Computed values

optB88-vdW predicts that Sn at the Ti position (Sn_Ti) in a sheet of ordered Hf0.25Zr0.25Ti0.5S2 (1 out of 6) (remark: doubtful: it includes the strain energy of another functional's geometry) has a substitution energy of 3.88 eV.
HSE predicts that Be at the Ge position (Be_Ge) in α-germanium(II) telluride [R3m] (1 out of 16) (remark: doubtful: it includes the strain energy of another functional's geometry) has a substitution energy of -0.06 eV.
GGA-PBEsol predicts that Ru at the Co position (Ru_Co) (site 2 of 2) in ordered Hf1.5Zr1.5Co2Si3 [Amm2] (1 out of 12) has a substitution energy of 0.13 eV.
r2SCAN+rVV10 predicts that Mo at the Ru position (Mo_Ru) in 6H-perovskite Ru2CaBa3O9 (1 out of 4) (remark: not the ground state; doubtful: it includes the strain energy of another functional's geometry) has a substitution energy of -4.22 eV.